Calculated properties

Formula; System; Method; Remark; Result
O_i in a-In-Ga-Zn-O (In:Ga:Zn = 1:3:2); at a site where it rests at charge 0 as a peroxide ion, with O bonded to Ga at 1.87 Å, Zn at 2.13 Å, In at 2.46 Å, and O bonded to In at 2.18 Å, In at 2.26 Å; HSE06 hybrid DFT; "a learned potential made the glass; not checked against measurements, and a related check on crystals missed; the RPA puts such levels lower in energy; one site in one model"; (0/2−) transition level below the conduction band 1.19 eV
the gas-phase reaction ZrCl3(NHMe) → ZrHCl3 + HN=CH2; -; ωB97M(2)//PBE0-D3(BJ); not checked against measurements; reaction enthalpy at 298 K 241.1 kJ mol⁻¹